First-principles data

formula	case	theory	Bader partial charge of iron [e]	Fe magnetic moment (Hirshfeld) [μB]	net spin magnetization [μB]	shortest iron–selenium distance [angstrom]	shortest iron–tungsten distance [angstrom]
single Fe atom on free-standing monolayer 1H-WSe2 with one Se of the top layer substituted by O	adatom site after deposition from below	r2SCAN+rVV10	0.52	2.36	2	2.25	2.59